[r2SCAN] Na2Th2P3F (R3m): density = 5.16 g cm⁻³, formation energy with respect to competing phases = 137 meV per atom, E_coh = 4.77 eV per atom
[r2SCAN] NiRhH2 (R-3m): density = 9.44 g cm⁻³, formation energy with respect to competing phases = 60 meV per atom, E_coh = 3.65 eV per atom, D(E_F) = 0.60 per eV per atom